Simulation summary

Q: What does WC give for the (11-20) 2H-AlP surface (7.7 Å film)?
A: The calculated E_g is 1.84 eV.
Measurements on bulk AlP (zinc blende, F-43m) find a band gap of 2.43 eV (298 K).

Q: What does AM05 give for Ca2CuO2Cl2 (space group No. 139)?
A: The density of states within about 0.2 eV of the Fermi energy is 0.124 states/eV per atom.